zinc-blende aluminum arsenide, nearest-neighbor H(i)–Te(As) pair, C3v-symmetric defect, net charge 0; RPBE at r2SCAN's lattice; bond length H-Al (at the defect, 64-site cell, one k-point): 1.692 Å